First-principles data

[PBE] tetragonal PrSF (#129): enthalpy of formation = -3.0 eV atom⁻¹
[r2SCAN+rVV10] monoclinic Bi2MnO4 (#4): theoretical energy band gap = 1.2 eV
[r2SCAN] orthorhombic MgAl2H8 (#71): theoretical energy band gap = 3.6 eV
[AFQMC on cohesion (with the RPA's size correction)] cubic CsCdCl3: E_coh (AFQMC) = 2.99 eV atom⁻¹, ratio of the correlation contribution to the total cohesive energy = 29 %
[HSE06] RbLaGeS4 (P21): theoretical energy band gap = 3.4 eV
[r2SCAN+rVV10] hexagonal Mg3TeSeS (#186): enthalpy of formation = -1.3 eV atom⁻¹
[r2SCAN] orthorhombic Y2Mg4Ga2Si (#38): atomic volume = 21 Å3/atom
[r2SCAN+U+rVV10] tetragonal Tl2NiMnCl6 (#123): maximum magnetic moment on an individual atom = 4.38 μB, saturation magnetisation μ_0M_s = 0.00 T, energy by which FM order is favored over the best competing order = -98 meV per magnetic atom
[r2SCAN+U] Mn3Si2B3O12 (Ia-3d) (remark: the magnetic order is undecided): maximum magnetic moment on an individual atom = 4.04 μB, saturation magnetisation μ_0M_s = 1.01 T, abs((N_↑ − N_↓)/(N_↑ + N_↓)) at E_F = 100 %
[r2SCAN0] hexagonal YF3 (#185): theoretical smallest direct band-gap energy E_g,dir = 11.53 eV, volumetric mass density = 5.36 g/cm³, energy above the convex hull of competing phases = 28 meV/atom; vs observed: YF3 (orthorhombic YF3 type, Pnma): density = 5.069 g/cm³ (X-ray density, X-ray diffraction)
[r2SCAN+U] rhombohedral NiMnFe2O6 (#146): enthalpy of formation = -1.7 eV atom⁻¹
[r2SCAN+rVV10] rhombohedral LiBiS2 (#166): atomic volume = 21 Å3/atom
[r2SCAN] triclinic Cs9Ni8O17 (#2): atomic volume = 22 Å3/atom
[r2SCAN+U] orthorhombic SrNdFeO4 (#63) (remark: the crystal is unstable): energy required to liberate one O2 molecule = 5.74 eV per molecule
[r2SCAN] monoclinic La2Y4Se9S2 (#6), treated as non-magnetic: enthalpy of formation = -2.0 eV atom⁻¹
[r2SCAN] tetragonal Mn4FeCo2 (#129): volumetric mass density = 7.36 g/cm³, cohesive energy = 4.02 eV atom⁻¹, N(E_F) = 0.44 per eV per atom
[r2SCAN with spin-orbit coupling] Mg6PtO8 (Cmmm): E_g (r2SCAN+SOC) = 2.78 eV
[PBE] rhombohedral AuSiP (#160): volumetric mass density = 6.85 g/cm³, energy above the convex hull of competing phases = -107 meV/atom, cohesive energy = 3.92 eV atom⁻¹
[HSE06] tetragonal CdZnGeS4 (#82): theoretical smallest direct band-gap energy E_g,dir = 3.36 eV, volumetric mass density = 3.80 g/cm³
[r2SCAN] hexagonal U2Nb (#191): G-modulus = 114.4 GPa, modulus of elasticity = 274 GPa
[r2SCAN+rVV10] tetragonal MgIn2Se4 (#82): atomic volume = 28 Å3/atom
[PBE] rhombohedral Ni8Zn2Ga3Ge3 (#146): volumetric mass density = 8.39 g/cm³, energy above the convex hull of competing phases = 3 meV/atom, cohesive energy = 4.03 eV atom⁻¹, N(E_F) = 0.19 per eV per atom
[r2SCAN] monoclinic Sc4N2S3 (#12): atomic volume = 17 Å3/atom
[PBEsol] trigonal Na2U3F12 (#143): atomic volume = 14 Å3/atom